* trigonal FeMn2Ti2Sb (space group #164): r2SCAN magnetization M 0.91 μ_B/atom
* tetragonal MoTiNiO6 (space group #113): r2SCAN+U E_form -2.22 eV per atom
* orthorhombic RbSb (001) (space group #19): r2SCAN+rVV10 E_surf 0.25 J m⁻²
* cubic K2RbP (331) (space group #225): r2SCAN (remark: perhaps lowered by a distortion) E_surf 0.25 J m⁻²
* MnScCr2Te6 (space group P-31m): r2SCANh E_form -0.74 eV per atom
* alpha-NaFeO2-type HfSrN2: r2SCAN volume per atom 14.3 Å3/atom
* LaGaO2 (space group Pnma): r2SCAN volume per atom 16.6 Å3/atom
* monoclinic Sc3O4Br (space group #11): r2SCAN magnetization M 0.00 μ_B/atom
* cubic IrYTe (space group #216): r2SCAN+rVV10 magnetization M 0.00 μ_B/atom
* tetragonal Pt4Si (space group #123): r2SCAN magnetization M 0.00 μ_B/atom
* cubic Nb2MgN4 (space group #227): r2SCAN E_form -1.10 eV per atom
* monoclinic MgSiO3 (space group #4): SCAN ρ_calc 2.47 g cm⁻³ [expt.: MgSiO3 (enstatite, Pbca): density = 3.21 g/cm³ (specific gravity)]
* hexagonal Fe3VScLu (space group #186): r2SCAN volume per atom 15.9 Å3/atom
* tetragonal In2TiGe (space group #139): r2SCAN ρ_calc 7.48 g cm⁻³, energy relative to competing phases 267 meV per atom, E_coh 3.40 eV per atom, density of states at the Fermi level 0.54 per eV per atom
* orthorhombic BiBa3As (space group #62): r2SCAN with spin-orbit coupling E_inv (r2SCAN, negative for inverted bands) 0.87 eV
* orthorhombic TcSiO4 (space group #65): r2SCAN highest magnetic moment on any atom 1.22 μ_B, volume magnetization μ_0M 0.00 T, E(lowest non-FM order) − E(FM) -163 meV per magnetic atom